[r2SCAN+rVV10] polar orthorhombic (Pca21) HfO2 with Sn on 3.12% of the cation sites and uncompensated vacancies on 3.12% of the O sites, stress-free, one quasi-random Hf31SnO62 cell, single domain, axis 1 the long one and 3 along the polarization as counted from fluorite (remark: not checked against measurements): C11 = 383 GPa, C22 = 388 GPa, C33 = 391 GPa, C23 = 126 GPa, C13 = 112 GPa, C12 = 143 GPa
[DFT-PBEsol] wurtzite-type AlN with beryllium substituted on 16.7% and silicon on 16.7% of the cation sites, 0 GPa, Al32Be8Si8N48 quasirandom supercell, single configuration, one polar domain (remark: not checked against measurements): C11 = 376 GPa, C12 = 125 GPa, C13 = 104 GPa, C33 = 362 GPa, C44 = 115 GPa
[r2SCAN+rVV10] wurtzite ZnO with 8.33% Ca on the cation sublattice, (0001)-oriented film at -2% biaxial strain, single Zn44Ca4O48 special quasirandom structure, monodomain (remark: not checked against measurements): C11 = 199 GPa, C12 = 133 GPa, C13 = 124 GPa, C33 = 230 GPa, C44 = 29 GPa
[DFT (r2SCAN)] polar orthorhombic ZrO2 whose cation sites are 3.12% La and 3.12% Al, with 1.56% of the O sites vacant to compensate, zero stress, single Zr30LaAlO63 SQS, single domain, axis 1 ∥ long axis, axis 3 ∥ P (fluorite reference) (remark: not checked against measurements): C11 = 336 GPa, C22 = 341 GPa, C33 = 341 GPa, C23 = 109 GPa, C13 = 96 GPa, C12 = 125 GPa
[DFT (r2SCAN)] wurtzite Al0.67Sc0.33N with Zn on 18.8% of the cation sites and compensating vacancies on 6.25% of the N sites, 0 GPa, Al23Sc16Zn9N45 quasirandom supercell, single configuration, one polar domain (remark: not checked against measurements): C11 = 247 GPa, C12 = 132 GPa, C13 = 111 GPa, C33 = 161 GPa, C44 = 82 GPa
[DFT (r2SCAN)] Pca2₁ HfO2 with 3.12% Mg on cation sites, compensated by vacancies on 1.56% of O sites, (001)-oriented film, ε = +1% (biaxial), one Hf31MgO63 special quasirandom structure, monodomain, x1 along the long cell axis, x3 along P referenced to fluorite (remark: not checked against measurements): C11 = 307 GPa, C22 = 387 GPa, C33 = 385 GPa, C23 = 118 GPa, C13 = 85 GPa, C12 = 104 GPa
[DFT (r2SCAN)] wurtzite-type AlN with beryllium substituted on 16.7% and germanium on 16.7% of the cation sites, 0 GPa, Al32Be8Ge8N48 quasirandom supercell, single configuration, one polar domain (remark: not checked against measurements): C11 = 392 GPa, C12 = 125 GPa, C13 = 97 GPa, C33 = 386 GPa, C44 = 119 GPa
[DFT (r2SCAN)] polar orthorhombic Hf0.5Zr0.5O2 whose cation sites are 3.12% Al and 3.12% Ga, with 1.56% of the O sites vacant to compensate, zero stress, single Hf15Zr15AlGaO63 SQS, single domain, axis 1 ∥ long axis, axis 3 ∥ P (fluorite reference) (remark: not checked against measurements): C11 = 312 GPa, C22 = 385 GPa, C33 = 395 GPa, C23 = 131 GPa, C13 = 94 GPa, C12 = 121 GPa
[DFT (r2SCAN)] O-deficient orthorhombic Pca2_1 Hf0.75Zr0.25O2 with uncompensated vacancies on 6.25% of the O sites, zero stress, single Hf24Zr8O60 SQS, single domain, axis 1 ∥ long axis, axis 3 ∥ P (fluorite reference) (remark: not checked against measurements): C11 = 367 GPa, C22 = 383 GPa, C33 = 353 GPa, C23 = 121 GPa, C13 = 109 GPa, C12 = 144 GPa
[DFT-PBEsol] polar orthorhombic (Pca21) ZrO2 with Al on 6.25% of the cation sites and compensating vacancies on 1.56% of the O sites, (001) film at -2% biaxial strain, one quasi-random Zr30Al2O63 cell, single domain, axis 1 the long one and 3 along the polarization as counted from fluorite (remark: not checked against measurements): C11 = 382 GPa, C22 = 387 GPa, C33 = 409 GPa, C23 = 148 GPa, C13 = 123 GPa, C12 = 178 GPa
[DFT-PBEsol] Sc-doped, O-deficient Pca2_1 ZrO2 with Sc on 6.25% of cation sites and O vacancies on 1.56% (charge-compensating) plus 1.56% (uncompensated) of the O sites, zero stress, single Zr30Sc2O62 SQS, single domain, axis 1 ∥ long axis, axis 3 ∥ P (fluorite reference) (remark: not checked against measurements): C11 = 349 GPa, C22 = 359 GPa, C33 = 355 GPa, C23 = 124 GPa, C13 = 113 GPa, C12 = 143 GPa
[DFT-PBEsol] Pca2₁ HfO2 with 3.12% Ca on cation sites, compensated by vacancies on 1.56% of O sites, (111)-oriented film, ε = +2% (biaxial), one Hf31CaO63 special quasirandom structure, monodomain, x1 along the long cell axis, x3 along P referenced to fluorite (remark: not checked against measurements): C11 = 298 GPa, C22 = 365 GPa, C33 = 368 GPa, C23 = 115 GPa, C13 = 86 GPa, C12 = 112 GPa